First-principles data

With DD-PBE0 on HSE06 geometries, we obtain for a vacancy of Si next to interstitial H in Si2N2O (space group Cmc21) (charge -2, spin 1/2, about C1 symmetry) a total spin population on the H atoms of 0.00 electrons, a total spin population on the N atoms of 0.96 electrons, a total spin population on the O atoms of 0.01 electrons and a total spin population on the Si atoms of 0.03 electrons. With r2SCAN on HSE06 geometries, we obtain for a hydrogen–hydrogen defect pair (Hᵢ–Hᵢ) in m-HfO₂ (defect charge -1, electron spin 1/2, point symmetry close to Ci) (remark: this charge is never the stable one) a total spin population on the H atoms of 0.40 electrons, a total spin population on the Hf atoms of 0.38 electrons and a total spin population on the O atoms of 0.22 electrons. Calculations on a hydrogen–vacancy defect pair (Hᵢ–V_{N}) in beta-Si₃N₄ (q = +1, S = 1/2, 3-fold coordinated N site with a mean Si–N distance of 1.73 Å, approximate Cs symmetry) with DD-PBE0 on HSE06 geometries (remark: this charge is never the stable one) yield a total spin population on the H atoms of 0.21 electrons, a total spin population on the N atoms of 0.29 electrons and a total spin population on the Si atoms of 0.49 electrons. With DD-PBE0 on HSE06 geometries, we obtain for a vacancy of In next to interstitial H in bixbyite In2O3 (space group Ia-3) (charge -1, spin 1/2, on the In site with 6 O at a mean 2.19 Å, about C1 symmetry) (remark: this charge is never the stable one) a total spin population on the H atoms of 0.00 electrons, a total spin population on the In atoms of -0.02 electrons and a total spin population on the O atoms of 1.02 electrons. Calculations on a hydrogen–hydrogen defect pair (Hᵢ–Hᵢ) in rutile TiO₂ (defect charge +1, electron spin 1/2, point symmetry ~C1) with DD-PBE0 on HSE06 geometries (remark: this charge is never the stable one) yield a total spin population on the H atoms of 0.00 electrons, a total spin population on the O atoms of 0.04 electrons and a total spin population on the Ti atoms of 0.96 electrons. With HSE06, we obtain for the hydrogen interstitial in alpha-quartz SiO₂ (defect charge 0, electron spin 1/2, point symmetry ~C2) (remark: this charge is never the stable one) a total spin population on the H atoms of 0.83 electrons, a total spin population on the O atoms of 0.17 electrons and a total spin population on the Si atoms of 0.00 electrons.